First-principles data

formula  symmetry  system  method  remark  result
Hf4SnPbAs6  I-42m  +1.6% biaxial strain in the (100) plane  DFT-r2SCAN  -  V/N 21.0 Å3/atom
SbTe5  P2/m  +1% biaxial strain in the (001) plane  DFT-PBEsol  without LO-TO splitting  top zone-centre optical mode 143 cm-1
BaSr3Cd4In4  Pm, No. 6  -  DFT-r2SCAN  -  theoretical bandgap energy 0.00 eV
Co4PtNi  P6/mmm  -  EAM (force field)  -  elastic modulus C44 30.25 GPa; Poisson's ratio ν_H in the Hill approximation 0.365; longitudinal sound speed in the polycrystalline material 4.954 km s⁻¹; speed of sound (shear waves, polycrystal) 2.287 km s⁻¹; Θ_D (elastic) 340.1 K
Nb3Ru4Ag  I4/mmm, No. 139  lattice fixed to that of Nb3Ru4Cu  DFT-PBEsol  -  room-temperature resistivity 42.0 micro-ohm cm
AuInPd2  P4/mmm  -  DFT-PBEsol  -  V/N 16.4 Å3/atom
Mg2Hg2Se3Te  P3m1, No. 156  +2% isotropic strain within the (0001) plane  vdW-DF3-opt1  -  lowest optical phonon frequency at Γ (imaginary shown as negative) 17.28 cm-1
Nb3CN2  P-62m  -  HISS  -  density of states N(E) averaged over approximately E_F ± 0.2 eV 0.374 states/eV per atom
V4CoAg  P4/mmm, No. 123  lattice fixed to that of Ti4CoAg  WC  -  magnetization M 0.55 μ_B/atom
ScB4N5  I-4m2, No. 119  lattice fixed to that of AlB4N5  DFT-r2SCAN  -  lowest optical phonon frequency at Γ (imaginary shown as negative) -119.1 cm-1
Cu2TiS3  C2/m, No. 12  lattice fixed to that of Cu2HfS3  vdW-DF3-opt2  -  theoretical bandgap energy 0.43 eV
ScInSe2  P63/mmc  +2% biaxial strain in the (0001) plane, other dimensions held  GW (G₀W₀@HSE06)  -  theoretical bandgap energy 0.67 eV
Ta6CN5  Amm2  -  DFT-PBEsol  -  bulk modulus B_0 322 GPa
CoMo3  Immm, No. 71  -  DFT-r2SCAN  -  ΔE_f 0.16 eV/atom
Ga4AlP5  R3m, No. 160  -  DD-r2SCANH  -  theoretical bandgap energy 2.39 eV
HfZrAuAg  P4mm  -  DFT-PBEsol  -  direction-averaged resistivity scaling figure of merit (ρ_0λ) 13.62 10⁻¹⁶ Ω m²; ρλ figure of merit for basal-plane transport 12.63 10⁻¹⁶ Ω m²; bulk resistivity × MFP, c direction 16.14 10⁻¹⁶ Ω m²; Poisson's ratio ν_H in the Hill approximation 0.308; longitudinal sound speed in the polycrystalline material 4.199 km s⁻¹; speed of sound (shear waves, polycrystal) 2.213 km s⁻¹
PbBrI  R-3m  at 2 GPa  HISS  -  theoretical bandgap energy 2.88 eV
W3As4  I4/mmm  -  DFT-r2SCAN  -  ΔE_f 0.22 eV/atom
CoIrGe2  Pmn21  +2% uniaxial strain along [010], other dimensions held  DFT-r2SCAN  -  average nearest-neighbor distance ⟨d_NN⟩ 2.414 Å; minimum first-shell distance around Ir 2.421 Å; longest Ir bond length in the first coordination shell 3.092 Å
Cu2HgIn2Se5  Cm  -  DFT-PBEsol  -  Θ_D (elastic) 205.7 K
Al2CN2O2  P63/mmc  -  SevenNet-l3i5 (machine-learned potential)  doubtful: the cell is unstable against strain in DFT  elastic modulus C11 175.1 GPa; elastic modulus C12 196.7 GPa; elastic modulus C13 17.02 GPa; elastic modulus C33 51.38 GPa; elastic modulus C44 11.94 GPa
Mo7Rh  P4/mmm  -  MACE-MPA-0 (machine-learned potential)  -  elastic modulus C44 81.40 GPa; Poisson's ratio ν_H in the Hill approximation 0.369; longitudinal sound speed in the polycrystalline material 5.965 km s⁻¹; speed of sound (shear waves, polycrystal) 2.717 km s⁻¹; Θ_D (elastic) 365.7 K
AgSbSe  Pmn2_1, No. 31  -  DFT-PBEsol  -  lowest optical phonon frequency at Γ (imaginary shown as negative) 34.32 cm-1
Y6WO12  R-3, No. 148  ε_[0001] = +2.4%, uniaxial  DFT-HSE06  without LO-TO splitting  top zone-centre optical mode 802 cm-1